Simulation summary

Crystal  Space group  Theory  Average atomic basin volume of rhodium from Bader analysis [Å3]  Average atomic basin volume of platinum from Bader analysis [Å3]  Average atomic basin volume of antimony from Bader analysis [Å3]
RhPtSb4  P21/c  r2SCAN  19.6  22.9  23.2